DFT results

Q: What does rev-vdW-DF2 give for an adlayer of NH3 on Ru(10-15) (1.35 nm² cell)?
A: The work function of the adsorbate-covered surface at 5.9 per nm² is 2.13 eV and the average Bader charge per adsorbate at a coverage of 5.9 nm⁻² is 0.00 e.

Task: estimate the r2SCAN+rVV10 result for the removal of one surface atom as Cu(g) on initially bare Cu(111), after adsorbing 18.2 F per nm² (0.66 nm² cell) (remark: not checked against measurements; a rebuilt layer, which a real surface needn't reach; an upper bound).
Answer: energy of removal at the most favourable site found, using surface ligands where any are needed 4.08 eV